| Crystal | Symmetry | Case | Method | r2SCAN rms vibrational amplitude of B per Cartesian direction at 298 K [angstrom] |
|---|---|---|---|---|
| Co₁₆Al₁₅B | Fm3̄m | element: B | r2SCAN, harmonic | 0.130 |